harmonic transition-state theory on rev-vdW-DF2 run on TaCl5* + H* → TaCl4* + HCl* on TaSi2(10-12) (Si termination, precovered with 13.8 H per nm²), lateral cell area: 1.53 nm² (remark: this method missed its lab check on clean surfaces' barriers; the surface itself rearranges; the layer rearranges into a higher form than its reference, and a lower one may exist; the barrier may be too low, as DFT didn't follow the whole path; DFT didn't follow the whole path; may be too fast, as any rise to the separated fragments isn't counted) finished: log10 of the forward rate constant in s⁻¹ at 200 °C, per site at unit coverages = -6.3, log10 of the forward rate constant in s⁻¹ at 300 °C, per site at unit coverages = -2.8, log10 of the forward rate constant in s⁻¹ at 400 °C, per site at unit coverages = -0.4
BEEF-vdW on rescaled rev-vdW-DF2 geometries run on Mg in place of one Ni atom in the top plane of the ferromagnetic Ni(100) surface (remark: the same calculation in rev-vdW-DF2 missed its lab check on pure metals) finished: formation energy of substitutional Mg on the Ni site, referenced to solid Mg and ferromagnetic solid Ni = -1.11 eV, segregation energy ΔE_seg referenced to a like site 5.2 Å beneath the surface (negative values favour this site) = -0.90 eV
DFT-r2SCAN run on amorphous InZnO_x (In/Zn = 1/1), O atom (bonded to 3 In and 1 Zn; 3.26 Å from the defect) at an O vacancy holding one H (charge -1; as H on metal; the missing O was bonded to 1 In and 2 Zn; nearest metals Zn at 1.8 Å, In at 2.4 Å, Zn at 2.4 Å, In at 3.4 Å and Zn at 3.7 Å) (remark: not checked against measurements; a learned potential made the glass; it may ionize in a larger cell; metals trap two of the electrons, and in HSE06 such forms are almost never as stable as charge +1; without the cell's charged background, about 0.2 eV higher per unit of positive charge; with the core hole its sign may differ) finished: initial-state contribution to the O 1s binding energy shift from the average over O atoms in the defect-free film = 0.37 eV, initial-state O 1s core-level binding energy shift relative to the same atom in the defect-free structure = 0.03 eV
DFT-PBEsol run on interfacial diffusion of Ag at the Ir(111)/α-quartz SiO2(0001) coincidence interface with O termination, 13:4 lattice match, 13.9° rotation, strains of -0.4% and -0.4% in SiO2 (remark: the same calculation in r2SCAN missed its lab check; an idealized interface) finished: migration energy of the Ag–vacancy pair on Ir sites along [-101] = 3.13 eV, migration energy of the Ag–vacancy pair on Ir sites along [1-21] = 3.13 eV, E_m of the Ag interstitial/interstitialcy along [-101] = 1.20 eV, E_m of the Ag interstitial/interstitialcy along [1-21] = 1.20 eV
DFT-HSE06 run on HfZrO4 (space group Pc), La on Zr's site next to Ti on Hf's site, polar orthorhombic phase, Hf and Zr in alternate (001) planes, charge 0, spin 1/2, about C1 symmetry, nucleus: O with 2 Zr at 2.04 to 2.17 Å and 1 Hf at 2.13 Å, 2.71 Å from the atom with the most spin (remark: a lower, rearranged state exists) finished: ¹⁷O A_iso = -2.24 MHz, anisotropic ¹⁷O hyperfine coupling constant b (A∥ = a + 2b) = -3.34 MHz, ¹⁷O quadrupole coupling constant = 1.54 MHz, EFG asymmetry parameter η = 0.70, atomic spin population (Voronoi partitioning) = 0.017 electrons, atomic p spin population ρ_p (PAW sphere) = 0.016 electrons
TASK run on H interstitial near the amorphous HfO2/monolayer WS2 interface, amorphous HfO2 layer, 6.0 Å away from interface 1, bonded to 1 oxygen when the charge is +1 and to 2 hafnium when it is -1 (remark: one site in one model; one charge is only metastable; not converged with the cell's size; its depth differs with its charge; the same calculation in HSE06 missed its lab check) finished: thermodynamic charge transition level ε(+1/0) relative to the valence band maximum of monolayer WS2 = 4.71 eV, thermodynamic charge transition level ε(+1/-1) relative to the valence band maximum of monolayer WS2 = 2.71 eV
DFT-r2SCAN run on 4H-SiC (space group P63mc, #186), aluminum substituting for carbon, h configuration on the C sublattice, M(q = 0) = 1 μ_B, M(q = -1) = 0 μ_B, with the q = -1 state metastable (remark: the same atoms are lower as another defect; such barriers missed their lab check, and real ones can be far lower) finished: classical activation energy for electron capture at charge 0, from the CC diagram = 0.43 eV, non-radiative electron-capture barrier by Marcus theory, starting from charge state 0 = 0.43 eV, non-radiative hole-capture barrier by Marcus theory, starting from charge state -1 = 1.08 eV
optB88-vdW on rev-vdW-DF2 geometries run on bare Nb(110) surface, ordered monolayer of the phosphonic acid C8H19O3P (R-PO(OH)2 → RPO3H* + ½ H2, R = octyl), 5.21 × 10¹⁴ molecules/cm², 2 per cell (remark: this kind of calculation missed its lab check; such changes were mostly too negative; noisy by about 0.05 eV) finished: Φ_coated − Φ_uncoated = -2.49 eV
harmonic transition-state theory on optB88-vdW//rev-vdW-DF2 run on Mo(PF3)6* dissociation to Mo(PF3)5* + PF3* on PF3-precovered Mo(110) (1.7 PF3 nm⁻²), lateral cell area: 1.75 nm² (remark: the same calculation in rev-vdW-DF2 missed its lab check on clean surfaces' barriers; a lower path, on which other bonds change too, may exist; only an estimate, as no saddle converged; may be too fast, as any rise to the separated fragments isn't counted) finished: 200 °C forward rate constant, log10(k/s⁻¹) = -0.2, 300 °C forward rate constant, log10(k/s⁻¹) = 2.0, 400 °C forward rate constant, log10(k/s⁻¹) = 3.6, log10(reaction probability per collision from the gas) at 300 °C, site blocking by the layer ignored = -7.9
PBE0-D3(BJ)//ωB97X-D3(BJ) run on the gas-phase dissociative electron attachment e⁻ + NbCl5(OMe2) → NbCl5⁻ + Me2O (remark: not checked against measurements) finished: thermochemical onset at 0 K = -2.46 eV
DFT-r2SCAN run on amorphous In-Ga-Zn-O (In:Ga:Zn = 1:4:1), O atom (bonded to 1 In and 2 Ga; 2.75 Å from the defect) at an O vacancy (charge +2; the missing O was bonded to 1 In, 2 Ga and 1 Zn; nearest metals In at 2.4 Å, Ga at 2.5 Å, Zn at 2.7 Å, Ga at 2.8 Å and Zn at 3.2 Å) (remark: not checked against measurements; a learned potential made the glass; includes a lasting rearrangement of the glass; without the cell's charged background, about 0.2 eV higher per unit of positive charge; with the core hole its sign may differ) finished: initial-state contribution to the O 1s binding energy shift from the average over O atoms in the defect-free film = -0.35 eV, initial-state O 1s core-level binding energy shift relative to the same atom in the defect-free structure = 0.14 eV
PBEsol on r2SCAN+rVV10 geometries run on ferroelectric Pca2_1 Hf0.5Zr0.5O2(001) film sandwiched between Ti-terminated TiN(111) electrodes under short-circuit conditions, 8 cation planes thick, ordered alloy, rock-salt TiN strained to fit the film, abrupt single-domain model, polarization counted from cubic fluorite, with 1 O removed for each outermost cation at its top interface, polarized toward the top interface (remark: the same calculation in HSE06 missed its lab check; a band edge is near the Fermi level in r2SCAN+rVV10, so carriers may spill into the film; electrons in the film probably pin an interface's barrier) finished: electron SBH at the interface on the head side of the polarization vector = 0.15 eV
ωB97X-D3(BJ) run on association complex formed by WH(O)F3 and AlH3 in the gas phase before they exchange ligands to yield WH2(O)F2 and AlH2F, singlet spin state finished: Al–F distance (bond formed in the reaction) = 3.47 Å, Mayer bond order of the Al–F bond formed in the reaction = 0.00
DFT-r2SCAN run on zirconium nitride ZrN (space group Fm-3m, #225), strained along the (110) plane normal, no lateral cell relaxation finished: strain energy at 1.2% tensile strain = 2.4 meV/atom, strain energy at 3% tensile strain = 14.5 meV/atom, strain energy at 6% tensile strain = 54.9 meV/atom, strain energy at 9% tensile strain = 115.9 meV/atom, strain energy at 12% tensile strain = 193.2 meV/atom, strain energy at 15% tensile strain = 282.9 meV/atom
PBEsol on HSE06 geometries run on InGaZnO4 (space group P2/m), Mg on Zn's site next to W on In's site, Ga and Zn ordered in rows, charge +2, spin 1/2, on the In site with 6 O at a mean 2.19 Å, about C1 symmetry, nucleus: O with 1 W at 2.01 Å, 1 Zn at 2.06 Å and 2 In at 2.22 to 2.24 Å, 2.01 Å from the atom with the most spin, the lower in isotropic coupling's size of 2 such (remark: sensitive to the k-mesh) finished: ¹⁷O A_iso = -9.50 MHz, anisotropic ¹⁷O hyperfine coupling constant b (A∥ = a + 2b) = -3.93 MHz, ¹⁷O quadrupole coupling constant = -0.60 MHz, atomic spin population (Voronoi partitioning) = 0.040 electrons
LC-ωPBE-D3(BJ)/SMD//B3LYP-D4 run on Si–O bond scission in Si(CH3)(OH)2–OSiH3 (low-k SiCOH cluster model) by HF together with H3O⁺ in water, with 3 extra water molecules treated explicitly, 1 mol L⁻¹ preassembled etchant, via an associative pathway (remark: this method missed its lab check) finished: Gibbs energy change ΔG for forming the prereaction complex from the separated reactants at 25 °C = 25.0 kJ/mol